Simulation summary

Crystal; Symmetry; Case; Method; Remark; Result
PtPd4Bi; C2/m, no. 12; (100) surface, 9.3 Å slab; PBEsol; -; electronic density of states near the Fermi level (within about 0.2 eV) 0.746 states/eV per atom
Ca6Au5Cu; Cmmm, no. 65; neutral point defect v_Au (site 3 of 3), 36-atom host supercell, chemical potentials taken from the elemental phases; WC; doubtful: it includes the strain energy of another functional's geometry; formation energy E_f 1.53 eV
LaHfNbN3; P21/m; (100) surface, 5.6 Å film; vdW-DF-C09; doubtful: it includes the strain energy of another functional's geometry; surface formation energy 2.39 J m⁻²
cation-ordered rock salt Li3NbO4; -; point defect As_O (next to 5 Li and 1 Nb), site fraction 1/16; RS-DDH; -; "theoretical ε(lowest unoccupied) − ε(highest occupied) 2.461 eV; total magnetic moment per cell 1 μ_B; largest on-site spin moment 0.375 μ_B"
CdZn3S3Se; Cm, no. 8; (010) surface, 5.9 Å slab; HSE06; -; "⟨dNN⟩ 2.328 Å; z_max − z_min of the slab's atomic positions 4.299 Å; minimum nearest-neighbour distance 2.255 Å"
Sc4Rh2PdZn; R-3m; -; GAM; -; electronic density of states near the Fermi level (within about 0.4 eV) 0.688 states/eV per atom
γ-Y2Si2O7; P2_1/c, no. 14; point defect B_Si, site fraction 1/8; BEEF-vdW; -; "total magnetic moment per cell 0.999 μ_B; largest on-site spin moment 0.455 μ_B"
CsFeMo2O8; P-3; neutral Li interstitial, 36-atom cell, from the pure elements; r2SCAN; "not the ground state; doubtful"; formation energy E_f -2.01 eV
TiCo6Si5; P2/m; neutral Si vacancy (8-fold site), 48-atom cell; PBEsol; -; "average outward displacement of the defect's nearest neighbors 0.039 Å; largest displacement magnitude among host-lattice atoms 0.091 Å"
khatyrkite (Al2Cu); -; point defect Na_Al, Na doping level: 6.25%; MS-PBEl; -; electronic density of states near the Fermi level (within about 0.4 eV) 0.342 states/eV per atom
Cd6HgS4Se3; R3m, no. 160; -; r2SCAN; -; "unit-cell parameter a 4.238 Å; unit-cell parameter c 72.70 Å"
SrPtAl6; P4/mmm, no. 123; neutral point defect v_Sr, 32-atom simulation cell; v2-sregTM; -; electronic density of states near the Fermi level (within about 0.4 eV) 0.322 states/eV per atom